Calculated properties

compound & case & theory & remark & activation barrier (from the adsorbed state) [eV] & transition-state energy (relative to the separated reactants) [eV] & reverse barrier (from the adsorbed products) [eV] & overall barrier (largest rise from any state to a later one, desorption included) [eV] \\
\hline
α-quartz SiO₂(101̄0) with 7.6 vicinal silanols per nm² & reaction O-H* + InMe3 → O-InMe2* + CH4 (first ligand exchange), lateral cell area of 1.31 nm² & HSE06-D3(BJ)//r²SCAN+rVV10 & r2SCAN+rVV10 missed its lab check on barriers & 0.48 & -0.33 & 1.90 & 0.48 \\